- FrI2K2ORb (I4mm, No. 107): DFT (PBEsol) C33 20.15 GPa, C44 1.76 GPa, ν_VRH 0.317
- aluminum monosulfide (AlS) (R-3m, No. 166): rev-vdW-DF2 (remark: doubtful: two programs disagree under rev-vdW-DF2) c-axis lattice thermal conductivity at room temperature 2.740 W/mK
- Be3Cd2S2Te3 (R3m, No. 160): PET-OMAD-S+D3(BJ) (machine-learned potential) arithmetic mean of the Voigt and Reuss shear moduli 23.03 GPa, aggregate Young's modulus Y (VRH) 61.27 GPa, C11 85.96 GPa, C12 40.82 GPa, C13 41.20 GPa, C33 133.5 GPa
- IrSn2 (Fm-3m, No. 225): r2SCAN meta-GGA calculated band gap 0.00 eV [observed: band gap = 0 eV (a metal, no gap)]
- AcBr2I (Cmcm, No. 63), +3% uniaxial strain along [010], other dimensions held: SCAN calculated band gap 3.30 eV
- 1T-titanium(IV) sulfide, +3.6% shear strain between [1-100] and [11-20]: DFT-LDA lowest zone-center optical phonon frequency (negative if imaginary) 178.3 cm⁻¹
- O4PtRu (Cmmm, No. 65): DFT (PBEsol) bulk modulus K 267 GPa
- Mg2ZnZr2 (I4/mmm, No. 139): r2SCAN+rVV10+SOC E_form -0.11 eV atom⁻¹
- AgZr5 (P4/mmm, No. 123): r2SCAN meta-GGA ρ_0 × λ (∥ c) 26.02 10⁻¹⁶ Ω m²
- AgPt6Sb (Fm-3m, No. 225): DFT-LDA volume per atom 15.6 A^3/atom
- I4K2Sr (C2/m, No. 12): HSE06 hybrid DFT (remark: doubtful) orientationally averaged effective hole mass (harmonic average) 4.130 m_0
- Cu2HgSeSiTe3 (Cm, No. 8), -1.2% uniaxial strain along [100]: DFT (PBEsol) N(E) within ~0.2 eV of E_F 0.025 states/eV per atom, strain energy E_s 0.699 meV per atom, uniaxial normal stress (compression negative) -0.726 GPa
- pyrite-type germania: WC E_form -1.56 eV atom⁻¹ [observed: GeO2 (phase not stated): formation enthalpy = -138.7 kcal/mol, or -2.005 eV/atom (crystalline)]
- MgN4SrTi2 (P4mm, No. 99): DD-RSH-CAM calculated band gap 2.02 eV
- CoRh3O8 (R-3m): HSE06 hybrid DFT N(E) within ~0.4 eV of E_F 0.218 states/eV per atom, spin polarization around the Fermi energy -98.19 %, max. atomic spin moment m_s 0.632 μB
- O3PdTe (P2_1/m, No. 11), +0.5% biaxial strain in the (001) plane: HSE06 hybrid DFT calculated E_g (direct) 2.511 eV
- AgGaGeS3Se (P1, No. 1): DFT (PBEsol) static dielectric constant 10.0
- CuPbSr (I4_1md, No. 109): r2SCAN meta-GGA N(E) within ~0.2 eV of E_F 0.459 states/eV per atom
- zinc telluride (ZnTe) (R3m, No. 160): DFT-LDA calculated band gap 1.28 eV [observed: ZnTe (cubic, F-43m): band gap = 2.26 eV (300 K)]
- CaMgZn2Bi2N6 (P1): PET-OMAD-S (machine-learned potential) arithmetic mean of the Voigt and Reuss shear moduli 40.97 GPa, aggregate Young's modulus Y (VRH) 109.3 GPa, ω_max(Γ) of the simulation cell 622.9 cm⁻¹, enthalpy of mixing ΔH_mix from the P1 end members CaMg3Bi2N6 and CaZn3Bi2N6 -1.698 meV per atom, ν_VRH 0.334, v_L (polycrystal) 5.027 km s⁻¹
- bismuth selenobromide (BiSeBr) (R3m, No. 160): HSE06+D3(BJ) volume per atom 30.4 A^3/atom
- PdTi4Zn (Cmmm, No. 65): HSE06 hybrid DFT volume per atom 16.1 A^3/atom
- S2Se4W3 (P3m1, No. 156), on the lattice of Pt3S2Se4: rVV10 N(E) within ~0.2 eV of E_F 0.674 states/eV per atom
- Al3Bi2GaN2 (Cmm2, No. 35): HISS lowest zone-center optical phonon frequency (negative if imaginary) -79.59 cm⁻¹